Computed values

| crystal | system | functional | remark | infrared band strength per cell for out-of-plane polarisation [km/mol] |
|---|---|---|---|---|
| α-cristobalite SiO2(101) with 4.9 single silanols per nm² | band of the Si-O stretch of OH bonded to Si (mixed with the bend of OH bonded to Si; the lower in wavenumber of 2 such; 2 modes per cell) at the reacting site after the step O-SiH2I* + H2O → O-SiH2(OH)* + HI (earlier: SiH2I2 binds at O-H and loses I as HI), 1.6 nm² cell | r²SCAN+rVV10 | not checked against measurements; the product may have lower forms | 77 |
| amorphous InGaZnO₄ with a surface OH density of 6.9 nm⁻² | band of the antisymmetric C-H stretch of CH3 bonded to C (6 modes per cell) at the reacting site before the step O-SiH2(NHtBu)* + H2O → O-SiH2(OH)* + tBuNH2 (earlier: SiH2(NHtBu)2 binds at O-H and loses NHtBu as tBuNH2), cell area 1.2 nm² | r²SCAN+rVV10 | not checked against measurements; one small patch, and a learned potential made the glass | 40 |
| clean Si(001)-2×1 | band of the rock of CH3 bonded to Ge (mixed with the scissor of GeH2 bonded to C and Si; the higher in wavenumber of 2 such; one mode per cell) at the reacting site after the step GeH3CH3(g) → GeH2CH3* + H* (at the two atoms of one dimer (bare Si and bare Si)), 2.4 nm² cell | r²SCAN+rVV10 | not checked against measurements; the product may have lower forms | 1.9 |
| (0001) surface of β-Si₃N₄ bearing 6.0 NH₂ and 6.0 NH per square nanometer | band of the Si-N stretch of NH2 bonded to Si (3 modes per cell) at the reacting site after the step N-H* + HfBr4 → N-HfBr3* + HBr, cell area 1.5 nm² | rev-vdW-DF2 | not checked against measurements; the product may have lower forms; less sure, as it couples to atoms that were held | 100 |